crystal & symmetry & functional & remark & energy relative to the composition-weighted average of LiBSe2 and LiBS2 in their I-42d forms [meV/atom] \\
\hline
Li2B2Se3S & #5 & r²SCAN+D3(BJ) & doubtful: it includes the strain energy of another functional's geometry & 1.986 \\